Simulation summary

Formula; Symmetry; System; Theory; Remark; Result
4H-carborundum; -; Al_i defect, 4H phase, 1 × 10^20 cm^-3 of defects with charge +3, ignoring scattering by free carriers, mean over crystal directions; HSE06 (partly with r²SCAN force constants) + T-matrix and Boltzmann transport; "the same calculation in r2SCAN missed its lab check on dopants that give free carriers; the defect's scattering is probably a little low"; "lattice thermal conductivity κL at 200 K 525 W/(m K); lattice thermal conductivity κL at 400 K 193 W/(m K); lattice thermal conductivity κL at 600 K 123 W/(m K)"
Si0.5Ge0.5(100)-(2×1), with one H on each dimer atom; -; "etch step (*Ge)2Ge(OH)2 + H2O(g) + H2O(g) → (*Ge)Ge(OH)3 + *GeH + H2O(g) (H2O breaking the Ge-Ge back bond, with a second H2O as the proton's relay; once the site has reacted with 1 H2O), 1.22 nm² supercell"; rev-vdW-DF2//r²SCAN+rVV10; "r2SCAN+rVV10 missed its lab check on barriers; a lower path may exist; one random arrangement of the alloy"; "intrinsic barrier from the adsorbed state 2.15 eV; apparent activation barrier relative to the separated reactants 1.16 eV; backward barrier from the adsorbed product state 1.26 eV"
Ba5Al5Pb; P-6m2, #187; geometry optimized at the r²SCAN level; r²SCAN with spin–orbit coupling + Boltzmann transport with a constant relaxation time; the same calculation in r2SCAN missed its lab check on Hall coefficients for a constant mean free path; "ordinary Hall effect (OHE) coefficient in a weak a-axis magnetic field at 295 K (negative for electrons) 8.88 ×10⁻¹⁰ m³/C; weak-field ordinary Hall constant at 295 K for a c-axis field (positive if hole-like) -15.9 ×10⁻¹⁰ m³/C; direction-averaged ordinary low-field Hall coefficient RH at 295 K (negative for electrons) 0.626 ×10⁻¹⁰ m³/C"
wurtzite aluminium nitride; P6_3mc, #186; C_i defect, total spin moment of 0 μB in the +4 charge state and 1 μB in the +3 charge state; DD-r²SCAN; "one charge is never the lowest (negative U); the same atoms are lower as another defect; an unsure charge correction; such values missed their lab check"; "vertical optical emission energy, conduction band to defect, charge +4 before capture 3.69 eV; vertical photoionization energy for electron emission from charge state +3 6.58 eV; Eem^vert (h⁺ capture, initial q = +3) 0.07 eV; vertical optical transition energy for hole ionization at q = +4 2.96 eV"